First-principles data

With HSE06, we obtain for W_Ga defect near the interface between amorphous HfO₂ and the amorphous InGa₃Zn₂O₈ beneath it (at a depth of 0.9 Å in amorphous InGa₃Zn₂O₈ from interface 2, 4-fold coordinated by O) (remark: one site in one model; the glass itself may hold the carrier; includes a wider rearrangement of the stack; not converged with the cell's size; includes rebonding) a vertical transition level relative to the a-InGa₃Zn₂O₈ valence band maximum, q = +2 → +3 of 1.44 eV, an E_rel (q: +2 → +3, after the vertical transition) of 1.36 eV and a mass-weighted displacement ΔQ between charge states +3 and +2 of 17.8 amu^½ Å.